Simulation summary

## rutile polymorph of TiO$_2$, (110) film at -0.5% biaxial strain, space group Cmmm, the ideal rutile cell's axes a ≤ b, single domain at 0 K and fixed strain
LDA results
remark: the same calculation in r2SCAN+rVV10 missed its lab check; undoped rutile TiO2 comes out much too soft
mean static dielectric constant ε$_0$: 203
zero-frequency dielectric constant for E ⊥ film plane: 233
static relative permittivity along the a axis: 178
static permittivity ε$_b$: 178
static permittivity ε$_c$: 253